Simulation summary

formula & symmetry & system & method & interatomic distance r(C–O) to the 4th closest O atom [Å] & bond-stretching force constant k between C and its 4th closest O atom [eV/Å²] & interatomic distance r(C–O) to the 5th closest O atom [Å] & bond-stretching force constant k between C and its 5th closest O atom [eV/Å²] & interatomic distance r(C–O) to the 6th closest O atom [Å] & bond-stretching force constant k between C and its 6th closest O atom [eV/Å²] \\
\hline
alpha-alumina & R3̄c, no. 167 & substitutional C impurity at the Al site (CAl), charge state -1 & DFT (r2SCAN) & 2.22 & 0.9 & 2.33 & 1.0 & 2.62 & 1.2 \\